amorphous InGaZnO4 of low density (5.53 g/cm³), O atom (neighbours Ga at 1.91 Å (which has 5 O), Zn at 1.92 Å (4 O), In at 2.13 Å (5 O)), defect-free, quenched sample 2, 1 eV broadening, energy scale calibrated to ZnO's measured peak by LAK with a full core hole on r2SCAN geometries (remark: such values missed their lab check; a learned potential made the glass) → onset of the O K-edge absorption (where the cross-section reaches 0.25 Mb) 531.31 eV, centroid of the O K-edge absorption (over 528 to 548 eV) 538.79 eV, peak energy of the O K-edge absorption (1st of 4 peaks) 534.0 eV, peak energy of the O K-edge absorption (2nd of 4 peaks) 535.5 eV, peak energy of the O K-edge absorption (3rd of 4 peaks) 541.0 eV, peak energy of the O K-edge absorption (4th of 4 peaks) 544.3 eV